compound  space group  case  method  remark  result
TaW2S4Se2  #8  2D sheet, layer number N = 1  LDA  -  DOS near EF (about ±0.2 eV) 0.358 states/eV per atom
Ru2Pt3  #166  (10-11)-oriented surface, 7.0 Å thin film  PBEsol  -  DOS near EF (about ±0.2 eV) 1.230 states/eV per atom
ordered RuGe0.5Si0.5  #225  (110)-oriented surface, 4.2 Å thin film  r2SCAN+SOC  doubtful  DOS near EF (about ±0.2 eV) 0.775 states/eV per atom
CoSn  P63/mmc  (10-10) surface, 10.0 Å film  PBEsol  -  DOS near EF (about ±0.2 eV) 1.121 states/eV per atom
Zr2ZnAl  #38  (010)-oriented surface, 10.1 Å thin film  r2SCAN  -  DOS near EF (about ±0.2 eV) 1.025 states/eV per atom
Mo2CoNi2Si4  #164  (11-20)-oriented surface, 7.5 Å thin film  optPBE-vdW  -  DOS near EF (about ±0.2 eV) 0.960 states/eV per atom
Pt2Ga2Al  #164  -  r2SCAN+SOC  -  DOS near EF (about ±0.2 eV) 0.182 states/eV per atom
YScZnIn  F-43m  (110) surface, 10.0 Å film  HSE06  -  DOS near EF (about ±0.2 eV) 0.640 states/eV per atom
RhAu4  -  film, in (101) orientation,, ≈10-Å-thick layer, film plane {531} in the underlying cubic frame, outermost Au exchanged for Ag  HSE06  doubtful  DOS near EF (about ±0.2 eV) 0.344 states/eV per atom
V2MoAu  P4/nmm  (001) surface, 12.3 Å film  r2SCAN  -  DOS near EF (about ±0.2 eV) 0.830 states/eV per atom
ordered Hf0.25Zr0.5Ti0.25N  #99  (110)-oriented surface, 11.2 Å thin film  r2SCAN  -  DOS near EF (about ±0.2 eV) 0.380 states/eV per atom
Ti3MoCo2Si3  #38  (010)-oriented surface, 5.4 Å thin film  r2SCAN+rVV10  -  DOS near EF (about ±0.2 eV) 0.634 states/eV per atom; spin polarization near the Fermi level 16.30 %; maximum spin magnetic moment on a single atom 1.573 Bohr magnetons
CaNiSi2  -  film, in (11-20) orientation,, ~8 Å thick, indexed on the ordered crystal's axes, outermost Ca replaced by Ba  SG4  -  DOS near EF (about ±0.2 eV) 0.482 states/eV per atom
BaPtBi3  #31  (010)-oriented surface, 13.1 Å thin film  r2SCAN  -  DOS near EF (about ±0.2 eV) 0.442 states/eV per atom
IrCo  P-3m1  (10-11) surface, 8.8 Å film  HSE06  -  DOS near EF (about ±0.2 eV) 0.476 states/eV per atom; spin polarization near the Fermi level 7.65 %; maximum spin magnetic moment on a single atom 2.226 Bohr magnetons
ScHfCu  I4mm  (110) surface, 11.1 Å film  MS-B86bl  -  DOS near EF (about ±0.2 eV) 1.032 states/eV per atom
Mg3PtPd2  #123  -  r2SCAN  -  DOS near EF (about ±0.2 eV) 0.240 states/eV per atom
ordered Mg0.75Zn0.25Au  #123  (110)-oriented surface, 11.5 Å thin film  PBEsol  doubtful  DOS near EF (about ±0.2 eV) 0.362 states/eV per atom
LaPdNiGe2  #129  (100)-oriented surface, 8.4 Å thin film  r2SCAN  -  DOS near EF (about ±0.2 eV) 0.449 states/eV per atom
Sc5HfZn6  Cmmm  (010) surface, 14.0 Å film  mBEEF  -  DOS near EF (about ±0.2 eV) 1.036 states/eV per atom
GdGa2  P6/mmm  (10-11) surface, 10.8 Å film  HSEsol  -  DOS near EF (about ±0.2 eV) 0.364 states/eV per atom; spin polarization near the Fermi level -6.62 %; maximum spin magnetic moment on a single atom 7.157 Bohr magnetons
Pt2Sn  #139  (100)-oriented surface, 3.9 Å thin film  HSE06  -  DOS near EF (about ±0.2 eV) 0.354 states/eV per atom
MgHf2S4  #12  (110)-oriented surface, 10.2 Å thin film  HSE06  -  DOS near EF (about ±0.2 eV) 0.229 states/eV per atom
La3As2S  Immm  (100) surface, 8.5 Å film  GAM  -  DOS near EF (about ±0.2 eV) 1.958 states/eV per atom
Sc3Ru2Ni  P4/mmm  -  r2SCAN  doubtful  DOS near EF (about ±0.2 eV) 0.376 states/eV per atom
Au8Sb  I4/mmm  (110) surface, 12.6 Å film  optB88-vdW  -  DOS near EF (about ±0.2 eV) 0.392 states/eV per atom
Hf2RuRh  P4/mmm  (110) surface, 6.8 Å film  r2SCAN  -  DOS near EF (about ±0.2 eV) 0.545 states/eV per atom
RbWCl6  #166  -  HSE06  -  DOS near EF (about ±0.2 eV) 0.614 states/eV per atom
CaAu2Al  #166  (11-20)-oriented surface, 6.7 Å thin film  HSE06  doubtful  DOS near EF (about ±0.2 eV) 0.329 states/eV per atom
HfNbPd  P4/nmm  (100) surface, 8.5 Å film  LDA  -  DOS near EF (about ±0.2 eV) 0.859 states/eV per atom
ZrNiBi  F-43m  -  SCAN+rVV10  -  DOS near EF (about ±0.2 eV) 0.606 states/eV per atom; Fermi velocity averaged over the Fermi surface 4.767 10⁵ m/s
LaPdNiSb2  P4/nmm  (100) surface, 6.8 Å film  LDA  doubtful  DOS near EF (about ±0.2 eV) 0.576 states/eV per atom